Simulation summary

Compound  Symmetry  experiment  Functional  Result
Mg4ZnSe5  Cmc21  -  r2SCAN meta-GGA  theoretical density 3.62 g cm⁻³; decomposition energy ΔEd (compound minus competing phases) 7 meV/atom; E_coh per atom 3.44 eV atom⁻¹
ScC  #139  ScC (hexagonal): density = 3.577 g/cm³ (X-ray)  r2SCAN meta-GGA  theoretical density 3.37 g cm⁻³; decomposition energy ΔEd (compound minus competing phases) 400 meV/atom; E_coh per atom 6.02 eV atom⁻¹; electronic density of states at the Fermi level N(EF) 0.36 per eV per atom
AuInO2  #194  -  r2SCAN meta-GGA  theoretical density 9.68 g cm⁻³; E_coh per atom 4.05 eV atom⁻¹
CdBeS2  #33  -  r2SCAN meta-GGA  theoretical density 4.03 g cm⁻³; decomposition energy ΔEd (compound minus competing phases) 31 meV/atom; E_coh per atom 3.68 eV atom⁻¹
Mn3Os13  Amm2  -  r2SCAN meta-GGA  theoretical density 19.72 g cm⁻³; decomposition energy ΔEd (compound minus competing phases) 135 meV/atom; E_coh per atom 7.11 eV atom⁻¹; electronic density of states at the Fermi level N(EF) 0.67 per eV per atom
Zr12Tl3Sn  #47  -  r2SCAN meta-GGA  theoretical density 8.42 g cm⁻³; decomposition energy ΔEd (compound minus competing phases) 8 meV/atom; E_coh per atom 5.09 eV atom⁻¹; electronic density of states at the Fermi level N(EF) 0.92 per eV per atom
mitrofanovite Pt3Te4  -  -  rev-vdW-DF2  theoretical density 10.88 g cm⁻³; decomposition energy ΔEd (compound minus competing phases) -6 meV/atom; electronic density of states at the Fermi level N(EF) 0.31 per eV per atom
beta-La2WO6  P212121  -  r2SCAN meta-GGA  theoretical density 7.40 g cm⁻³; decomposition energy ΔEd (compound minus competing phases) 7 meV/atom; E_coh per atom 6.92 eV atom⁻¹
LaPtBr  #198  -  r2SCAN meta-GGA  theoretical density 7.71 g cm⁻³; decomposition energy ΔEd (compound minus competing phases) 354 meV/atom; E_coh per atom 4.99 eV atom⁻¹
K5(CN2)3  #229  -  r2SCAN meta-GGA  theoretical density 2.08 g cm⁻³; decomposition energy ΔEd (compound minus competing phases) 67 meV/atom; E_coh per atom 4.46 eV atom⁻¹; electronic density of states at the Fermi level N(EF) 0.82 per eV per atom
LiSn2Te3  #164  -  r2SCAN+rVV10  theoretical density 6.05 g cm⁻³; decomposition energy ΔEd (compound minus competing phases) 15 meV/atom; E_coh per atom 3.15 eV atom⁻¹; electronic density of states at the Fermi level N(EF) 0.42 per eV per atom
Y3Ni4B4C3  #139  -  r2SCAN meta-GGA  theoretical density 6.01 g cm⁻³; decomposition energy ΔEd (compound minus competing phases) 1 meV/atom; E_coh per atom 6.19 eV atom⁻¹; electronic density of states at the Fermi level N(EF) 0.29 per eV per atom